## Re_i in amorphous Ta36Si14N50, optimized from starting points in the largest free-volume pockets, avg. over sites
PBEsol on r²SCAN geometries results
remark: not checked against measurements; a learned potential made the glass; the glass settled further at some sites; an estimate, as the glass settled further at some sites
solution energy relative to bulk Re: 0.87 eV

## tetragonal AlTiN2 (I4_1/amd, tetragonal), Be-for-Ti substitution, ordered phase of the alloy
r2SCAN meta-GGA results
remark: not checked against measurements
Be impurity formation energy, referenced to bulk Be and bulk Ti: 2.03 eV

## orthorhombic Ni2Si (dinickel silicide) (Pnma, orthorhombic), Ga-for-Si substitution, Δμi ≤ 0 and vacancy E_f ≥ 0 as the only bounds on the rich limits, no limits from other compounds
r2SCAN meta-GGA results
remark: not checked against measurements
heat of solution of bulk gallium at the Ni-rich limit: -1.12 eV
heat of solution of bulk gallium at the Si-rich limit: 0.47 eV

## In_i in amorphous CaMgSi2O6, charge q = +1, EF − E_VBM = Eg/2, mean of the per-cell minimum-energy sites
PBEsol on r²SCAN geometries results
remark: not checked against measurements; a learned potential made the glass
solution energy relative to bulk In: 0.78 eV
E_sol vs. isolated In atom: -1.94 eV

## In_i in amorphous Ga2O3, charge q = +3, EF − E_VBM = Eg/2, mean of the per-cell minimum-energy sites
r2SCAN meta-GGA results
remark: not checked against measurements; a learned potential made the glass
solution energy relative to bulk In: -2.38 eV
E_sol vs. isolated In atom: -4.77 eV

## HfN (Fm-3m), interstitial Rh
optB86b-vdW on r²SCAN geometries results
remark: not checked against measurements; it pushes an atom of N off its site
solution energy of Rh relative to bulk Rh: 8.29 eV

## TiC (Fm-3m), Cr on Ti's site, rich limits set by the pure elements or spontaneous vacancies, ignoring other compounds
RPBE on r²SCAN geometries results
remark: not checked against measurements
heat of solution of bulk chromium at the Ti-rich limit: 0.84 eV
heat of solution of bulk chromium at the C-rich limit: 0.34 eV

## orthorhombic Mo2C (molybdenum hemicarbide) (Pbcn, orthorhombic), In-for-C substitution
RPBE on r²SCAN geometries results
remark: not checked against measurements
defect formation energy of dissolved In, carbon chemical potential from diamond, In from its bulk: 7.82 eV

## cubic NiAl (nickel monoaluminide) (Pm-3m, cubic), He at a vacancy trap on the Ni sublattice, He coordinated by 8 Al and 6 Ni, vacancy formation energy included, He referenced to He gas and removed Ni to elemental Ni
RPBE on rescaled r²SCAN geometries results
remark: not checked against measurements
energy of solution ΔE_sol (ZPE not included): 2.95 eV
solution energy including r2SCAN zero-point energy: 3.04 eV

## cubic TaC (tantalum monocarbide) (Fm-3m, cubic), Hf-for-Ta substitution
PBEsol on r²SCAN geometries results
remark: not checked against measurements
Hf impurity formation energy, referenced to bulk Hf and bulk Ta: -0.86 eV

## extra W atom in OSG (SiCOH) with a CH3:Si ratio of 1:3, charge q = +1, EF − E_VBM = Eg/2, mean of the per-cell minimum-energy sites
r2SCAN meta-GGA results
remark: not checked against measurements; the glass is a bond-switching model
solution energy relative to bulk W: 5.77 eV
E_sol vs. isolated W atom: -2.15 eV

## P_i in amorphous Ru50Ta50, optimized from starting points in the largest free-volume pockets, avg. over sites
RPBE on r²SCAN geometries results
remark: not checked against measurements; a learned potential made the glass
solution energy relative to bulk P: -1.54 eV
saddle-point solution energy of the lowest-barrier hop vs. bulk P: -0.50 eV

## single interstitial Ir atom in a-SiOCN:H with 11% H, charge q = -1, EF − E_VBM = Eg/2, mean of the per-cell minimum-energy sites
HSE06 on r²SCAN geometries results
remark: not checked against measurements; the glass is a bond-switching model
E_sol vs. isolated Ir atom: -3.46 eV

## hexagonal Hf (hafnium metal) (P6_3/mmc, hexagonal), substitutional Mg
PBEsol on r²SCAN geometries results
remark: not checked against measurements
solution energy of Mg relative to bulk Mg: 0.29 eV

## Co_i in amorphous AlN, charge q = +3, EF − E_VBM = Eg/2, mean of the per-cell minimum-energy sites
HSE06 on r²SCAN geometries results
remark: not checked against measurements; a learned potential made the glass; charge or spin leaves the guest in some cells
E_sol vs. isolated Co atom: -0.24 eV

## cubic NiSi2 (nickel disilicide) (Fm-3m, cubic), Rh-for-Ni substitution, Δμi ≤ 0 and vacancy E_f ≥ 0 as the only bounds on the rich limits, no limits from other compounds
PBEsol on r²SCAN geometries results
remark: not checked against measurements
heat of solution of bulk rhodium at the Ni-rich limit: -0.56 eV
heat of solution of bulk rhodium at the Si-rich limit: -1.92 eV

## Rh_i in amorphous Si4O5N2, net charge 0, mean of per-cell minimum-energy sites
DD-PBE0 on r²SCAN geometries results
remark: not checked against measurements; a learned potential made the glass
E_sol vs. isolated Rh atom: -2.72 eV

## hexagonal WC (tungsten monocarbide) (P-6m2, hexagonal), Ge-for-W substitution, Δμi ≤ 0 and vacancy E_f ≥ 0 as the only bounds on the rich limits, no limits from other compounds
r2SCAN meta-GGA results
remark: not checked against measurements
heat of solution of bulk germanium at the W-rich limit: 5.70 eV
heat of solution of bulk germanium at the C-rich limit: 5.24 eV

## Pt_i in amorphous Hf41Si11N48, optimized from starting points in the largest free-volume pockets, avg. over sites
r2SCAN meta-GGA results
remark: not checked against measurements; a learned potential made the glass
solution energy relative to bulk Pt: -1.00 eV

## cubic AlSc (Pm-3m, cubic), Cu-for-Al substitution, Δμi ≤ 0 and vacancy E_f ≥ 0 as the only bounds on the rich limits, no limits from other compounds
PBEsol on r²SCAN geometries results
remark: not checked against measurements
heat of solution of bulk copper at the Sc-rich limit: -0.50 eV
heat of solution of bulk copper at the Al-rich limit: 0.44 eV

## tetragonal Ta4N5 (I4/m, tetragonal), F at an interstitial site, most favorable position, F surrounded by 6 N and 3 Ta atoms, supplied by HF decomposition with H2 evolution
PBEsol on rescaled r²SCAN geometries results
remark: not checked against measurements
energy of solution ΔE_sol (ZPE not included): 3.38 eV
solution energy including r2SCAN zero-point energy: 3.34 eV

## orthorhombic IrSi (iridium monosilicide) (Pnma, orthorhombic), I at an interstitial site, ground-state site, I source gas: I2
r²SCAN+rVV10 on rescaled r²SCAN geometries results
remark: not checked against measurements; the lowest interstitial has a host atom off its site, which may take a high barrier to reach; the small cell strains the interstitial, raising its energy
energy of solution ΔE_sol (ZPE not included): 5.69 eV
solution energy including r2SCAN zero-point energy: 5.71 eV

## La_i in amorphous GeO2, charge q = +3, EF − E_VBM = Eg/2, mean of the per-cell minimum-energy sites
r²SCAN+rVV10 on r²SCAN geometries results
remark: not checked against measurements; a learned potential made the glass
solution energy relative to bulk La: -5.82 eV
E_sol vs. isolated La atom: -10.03 eV

## TiSi2 (Cmcm), W on Si's site, the lowest of the inequivalent sites
PBEsol on r²SCAN geometries results
remark: not checked against measurements
W impurity formation energy, referenced to bulk W and bulk Si: 1.99 eV

## Pd2Si (P-62m), interstitial Mn
PBEsol on r²SCAN geometries results
remark: not checked against measurements
solution energy of Mn relative to bulk Mn: 1.08 eV

## an extra Ir atom in borophosphosilicate glass with three B and two P to 14 Si, charge -1, Fermi level at mid-gap, mean over cells' lowest sites
DD-PBE0 on r²SCAN geometries results
remark: not checked against measurements; the glass is a bond-switching model
E_sol vs. isolated Ir atom: -0.15 eV

## a-Nb2O5, one Kr atom, lowest-energy site in one cell, centered 2.71 Å from the nearest atom of the pristine glass, shortest contact Kr–O 2.90 Å
PBE0-D3(BJ) on r²SCAN+rVV10 geometries results
remark: not checked against measurements; a learned potential made the glass
solution energy E_sol (gas-phase reference, negative = bound): 0.39 eV

## cubic AlMo3 (Pm-3n, cubic), Sc-for-Mo substitution, Δμi ≤ 0 and vacancy E_f ≥ 0 as the only bounds on the rich limits, no limits from other compounds
RPBE on r²SCAN geometries results
remark: not checked against measurements
heat of solution of bulk scandium at the Mo-rich limit: 0.56 eV
heat of solution of bulk scandium at the Al-rich limit: 0.25 eV

## hexagonal VN (vanadium mononitride) (P-6m2, hexagonal), F at a vacancy trap on the N sublattice, F coordinated by 6 V and 8 N, vacancy formation energy included, F from HF releasing H2, removed N referenced to elemental N
PBEsol on rescaled r²SCAN geometries results
remark: not checked against measurements
energy of solution ΔE_sol (ZPE not included): 3.53 eV
solution energy including r2SCAN zero-point energy: 3.50 eV

## normal-density amorphous SiO2 prepared by bond switching with a single Ag interstitial, charge q = +2, EF − E_VBM = Eg/2, mean of the per-cell minimum-energy sites
HSE06 on r²SCAN geometries results
remark: not checked against measurements; the glass is a bond-switching model; an electronic state is unsure
E_sol vs. isolated Ag atom: 3.58 eV

## an extra Ag atom in amorphous HfSiO4, charge +1, Fermi level at mid-gap, mean over cells' lowest sites
r2SCAN meta-GGA results
remark: not checked against measurements; a learned potential made the glass
solution energy relative to bulk Ag: 0.65 eV
E_sol vs. isolated Ag atom: -2.22 eV

## NbAl3 (I4/mmm), In on Nb's site, rich limits set by the pure elements or spontaneous vacancies, ignoring other compounds
PBEsol on r²SCAN geometries results
remark: not checked against measurements
heat of solution of bulk indium at the Nb-rich limit: 3.93 eV
heat of solution of bulk indium at the Al-rich limit: 2.23 eV